compound  symmetry  method  result
Na3Cd2IrO6 (sodium cadmium iridium oxide)  C2/m, No. 12  r²SCAN  EFG tensor eigenvalue V_zz for Ir 14.6 ×10²¹ V/m²; asymmetry parameter of the electric field gradient at Ir 0.06; Ir NQCC (absolute value) 288 MHz; highest nuclear quadrupole resonance frequency of iridium 144 MHz
intermetallic NiPdPtZn  I-4m2, No. 119  r²SCAN  EFG tensor eigenvalue V_zz for Pt 9.14 ×10²¹ V/m²; asymmetry parameter of the electric field gradient at Pt 0.00
LaPd2PtSi (lanthanum palladium platinum silicide)  P4mm, No. 99  r²SCAN  EFG tensor eigenvalue V_zz for La 1.97 ×10²¹ V/m²; La NQCC (absolute value) 9.82 MHz; highest nuclear quadrupole resonance frequency of lanthanum 2.10 MHz; asymmetry parameter of the electric field gradient at Pd 0.38
Y3IrS2 (yttrium iridium sulfide)  I4/mmm, No. 139  r²SCAN  EFG tensor eigenvalue V_zz for Ir 23.5 ×10²¹ V/m²; asymmetry parameter of the electric field gradient at Ir 0.00; Ir NQCC (absolute value) 463 MHz; highest nuclear quadrupole resonance frequency of iridium 231 MHz